orthorhombic MoN$_{3}$W$_{2}$ (space group Amm2) by WC (remark: doubtful: it includes the strain energy of another functional's geometry) → formation energy per atom -0.55 eV atom⁻¹
Hf2Si3CGe4 (space group R3m) by PET-MAD-S 1.6 (machine-learned potential) → formation energy per atom 0.30 eV atom⁻¹
cubic Fe$_{4}$LaLu (space group F$\bar{4}$3m) by GGA-PBEsol → formation energy per atom -0.01 eV atom⁻¹
BaSrSnTiO6 (space group Pmmm) by MACE-MPA-0 (machine-learned potential) → formation energy per atom -2.78 eV atom⁻¹
Y2Sc2AlN5 (space group I4/mmm) by GGA-PBE → formation energy per atom -1.56 eV atom⁻¹
La2AlRuS6 (space group P4/mmm) by DFT-LDA → formation energy per atom -1.31 eV atom⁻¹
monoclinic Ag$_{9}$CuIn$_{2}$Sn$_{4}$ (space group Cm) by MACE-MPA-0 (machine-learned potential) → formation energy per atom 0.02 eV atom⁻¹
rhombohedral AgRu (space group R$\bar{3}$m) by DFT-LDA (remark: doubtful) → formation energy per atom 0.56 eV atom⁻¹